Formula, Functional, Remark, Formation energy in the neutral charge state (chemical potentials from bcc Ta and α-S) [eV]
Ta-for-S substitution in a freestanding 2H-phase MoS2 monolayer, hybrid DFT (HSE06), not checked against measurements, 4.77